First-principles data

We ran CCSD(T)//ωB97X-D3(BJ) on dissociative ionization of gas-phase TaOF₂ by electron impact to give TaF₂⁺ + O + 2e⁻ (remark: not checked against measurements) and found that its thermochemical threshold energy at 0 K is 16.13 eV.

We ran r2SCAN+rVV10 on free-standing monolayer h-BN with one H-functionalized pore (six-atom ring vacancy, one H at each of the 6 rim sites) and a single NH₃ molecule on the sheet (remark: r2SCAN+rVV10 missed its lab check on the few such cases measured; the molecule pulls one of the sheet's atoms from its place; one such state, which may not be the lowest) and found that its energy relative to the free gas (chemisorbed) is -0.38 eV.

We ran RPBE ΔSCF on r2SCAN+rVV10 geometries on a Ru atom (bonded to 7 C, and to 3 Ru of the surface) of intact adsorbed tricarbonyl(2,3-dimethylbutadiene)ruthenium on pristine ruthenium (0001) substrate (surface coverage 0.99 nm⁻²) (remark: not checked against measurements; at best metastable, as a reacted form is lower; less sure for a transition metal in a compound) and found that its core-level Ru 3d5/2 binding-energy shift (relative to Ru bonded to 7 C in gaseous Ru(dmbd)(CO)3, after adding the adsorbate-free surface's work function) is -1.75 eV.

We ran r²SCAN on Al on Cu's site in CuAl2 (I4/mcm) and found that its relaxation volume (192-site supercell) is 8.2 Å³, its distance from the defect atom to the nearest Cu atom is 2.37 Å and its Bader charge of the Al defect atom is 0.21 e.

When the IrCl(CO)₃* + B* → Ir(CO)₃* + BCl* step on the (111) surface of Ir is calculated with RPBE//rev-vdW-DF2 (remark: this method puts whole depositions too far uphill), the reaction energy (each species adsorbed separately) is -1.34 eV.

We ran scalar-relativistic MP2 on an isolated system of one neutral argon atom and one neutral iron atom (lowest-energy state found, with respect to the isolated atoms) (remark: not checked against measurements) and found that its interaction energy (2.4 Å apart) is 0.782 eV, its interaction energy (2.6 Å apart) is 0.473 eV, its interaction energy (2.8 Å apart) is 0.284 eV and its interaction energy (3 Å apart) is 0.159 eV.

We ran r2SCAN-D4//ωB97X-D3(BJ) on gaseous 4-NCC6H4NH2 (name: 4-aminobenzonitrile) and found that its adiabatic ionization energy is 7.97 eV.

When the elementary step SiF₄* → SiF₃* + F* on the Si-terminated (011) surface of MnP-type RhSi (axes b < a < c) is calculated with r2SCAN+rVV10//rev-vdW-DF2 (remark: the same calculation in rev-vdW-DF2 missed its lab check), the activation barrier from the adsorbed reactant is 0.68 eV and the energy of the transition state relative to the gas-phase reactant is 0.38 eV.

We ran r2SCAN+rVV10 on a freestanding GaN thin film with (11-20) orientation and 10 cation layers derived from the wurtzite structure (P63mc) (HCl coverage of 1 per 29 Å² on each side) (remark: the same calculation in HSE06 missed its lab check; sensitive to the arrangement of H; the k-mesh can miss a band edge) and found that its ionisation energy (from the bulk band edge, mean of both faces) is 7.19 eV.

We ran r2SCAN+rVV10//rev-vdW-DF2 on the reaction CHCHCHCHC* + O* → CHCCHCHC* + OH* on W(110) (remark: the same calculation in rev-vdW-DF2 missed its lab check) and found that its activation barrier from the separately adsorbed reactants is 1.61 eV.

When free-standing monolayer 1H-MoS₂ with one Re_Mo substitutional defect and one adsorbed Ru atom (transition state for permeation through the layer) is calculated with r2SCAN+rVV10, the shortest Ru-Mo distance is 2.64 Å and the deformation energy of the sheet is 7.13 eV.

We ran r2SCAN+rVV10 on w-GaN with 12.5% Ge and 4.17% compensating vacancies on the cation sublattice (0 GPa, Ga₄₀Ge₆N₄₈ quasirandom supercell, single configuration, one polar domain) (remark: not checked against measurements) and found that its elastic constant C11 is 338 GPa, its elastic constant C12 is 124 GPa, its elastic constant C13 is 89 GPa, its elastic constant C33 is 371 GPa and its elastic constant C44 is 91 GPa.